Calculated properties

Crystal; System; Functional; Remark; Result
α-cristobalite SiO2(101) with 2.4 OSiMe3 and 2.4 OH per nm²; reaction O-H* + InMe3 → O-InMe2* + CH4 (first ligand exchange), 1.63 nm² cell; rev-vdW-DF2//r2SCAN+rVV10; r2SCAN+rVV10 missed its lab check on barriers; "activation energy from the adsorbed state 0.65 eV; TS energy relative to isolated reactants 0.12 eV; reverse barrier height measured from the adsorbed product state 1.38 eV; overall barrier E_b (biggest climb from any state to a downstream state, up to and including desorption) 0.65 eV"
Cl/Ge(001)-(2×1), Cl-covered everywhere but the reaction site; reaction BCl3(g) → BCl2* + Cl* (dissociative adsorption) at the two atoms of one dimer (bare Ge and bare Ge), surface cell area 2.56 nm²; rev-vdW-DF2//r2SCAN+rVV10; "r2SCAN+rVV10 missed its lab check on barriers; a barrierless path may exist"; "activation energy from the adsorbed state 0.19 eV; E_TS relative to separated reactants -0.30 eV; reverse barrier 0.51 eV; overall kinetic barrier (largest cumulative energy climb between any state and a later one) 0.19 eV"